HSE06 run on C on N's site in a stack of amorphous HfO2 between TiN(001) electrodes with 5.2 more O per nm², in the electrode's outer plane at interface 1, at a site bonded to 1 Hf + 5 Ti, 8.6×10¹³ per cm² (remark: one site in one model) finished: QTAIM atomic charge of C = -1.86 e
r2SCAN run on InAl3As4 [P-43m], C on In's site, an ordered alloy finished: Bader charge of the C atom in charge state +1 = -0.81 e, Bader charge of the C atom in charge state 0 = -0.66 e, Bader charge of the C atom in charge state -1 = -0.54 e